First-principles data

ωB97M-V//ωB97X-D3(BJ) predicts that gaseous AsHBr (name: bromohydridoarsenic) has an As 4p character of the orbital vacated on vertical ionization of 81 %, a Br 4p character of the orbital vacated on vertical ionization of 18 % and a √⟨r²⟩ of the orbital emptied upon vertical ionization of 1.7 angstrom.
ωB97M-V//ωB97X-D3(BJ) gives gaseous AsH2(CF3) (name: (trifluoromethyl)arsine) an As 4p character of the orbital vacated on vertical ionization of 64 %, an As 4s character of the orbital vacated on vertical ionization of 14 %, a F 2p character of the orbital vacated on vertical ionization of 10 %, a H 1s character of the orbital vacated on vertical ionization of 6 % and a √⟨r²⟩ of the orbital emptied upon vertical ionization of 1.6 angstrom.
ωB97M-V//ωB97X-D3(BJ) predicts that gaseous NbF5(AsH3) (name: (arsine)pentafluoroniobium) has an As 4p character of the orbital vacated on vertical ionization of 57 %, a F 2p character of the orbital vacated on vertical ionization of 16 %, a H 1s character of the orbital vacated on vertical ionization of 10 %, an As 4s character of the orbital vacated on vertical ionization of 9 % and a √⟨r²⟩ of the orbital emptied upon vertical ionization of 1.8 angstrom.
ωB97M-V//ωB97X-D3(BJ) gives gaseous BMe3(AsH3) (name: (arsine)trimethylboron) an As 4p character of the orbital vacated on vertical ionization of 58 %, an As 4s character of the orbital vacated on vertical ionization of 13 %, a H 1s character of the orbital vacated on vertical ionization of 13 %, a C 2p character of the orbital vacated on vertical ionization of 10 % and a √⟨r²⟩ of the orbital emptied upon vertical ionization of 2.0 angstrom.
ωB97M-V//ωB97X-D3(BJ) gives gaseous AsH2(OH) (name: hydroxyarsine) an As 4p character of the orbital vacated on vertical ionization of 62 %, a H 1s character of the orbital vacated on vertical ionization of 17 %, an As 4s character of the orbital vacated on vertical ionization of 16 %, an O 2p character of the orbital vacated on vertical ionization of 4 % and a √⟨r²⟩ of the orbital emptied upon vertical ionization of 1.5 angstrom.
ωB97M-V//ωB97X-D3(BJ) predicts that gaseous AsMe2(NCO) (name: (isocyanato)dimethylarsine) has an As 4p character of the orbital vacated on vertical ionization of 46 %, a N 2p character of the orbital vacated on vertical ionization of 15 %, a C 2p character of the orbital vacated on vertical ionization of 13 %, an As 4s character of the orbital vacated on vertical ionization of 13 %, an O 2p character of the orbital vacated on vertical ionization of 6 % and a H 1s character of the orbital vacated on vertical ionization of 5 %.
ωB97M-V//ωB97X-D3(BJ) gives gaseous ZrF4(AsH3) (name: (arsine)tetrafluorozirconium) an As 4p character of the orbital vacated on vertical ionization of 60 %, a F 2p character of the orbital vacated on vertical ionization of 14 %, a H 1s character of the orbital vacated on vertical ionization of 11 %, an As 4s character of the orbital vacated on vertical ionization of 10 % and a √⟨r²⟩ of the orbital emptied upon vertical ionization of 1.8 angstrom.
ωB97M-V//ωB97X-D3(BJ) predicts that gaseous AsH2(SiMe3) (name: (trimethylsilyl)arsine) has an As 4p character of the orbital vacated on vertical ionization of 68 %, a Si 3p character of the orbital vacated on vertical ionization of 11 %, a C 2p character of the orbital vacated on vertical ionization of 8 %, an As 4s character of the orbital vacated on vertical ionization of 6 %, a H 1s character of the orbital vacated on vertical ionization of 4 % and a √⟨r²⟩ of the orbital emptied upon vertical ionization of 1.9 angstrom.